Within hybrid DFT (HSE06), a neutral missing beryllium atom (site 2 of 2) in Be2ZnTe3 in Cc, No. 9 (relative to the pure elements, supercell of 36 atoms) (remark: doubtful: it includes the strain energy of another functional's geometry) is found to have a formation energy of 2.9 eV.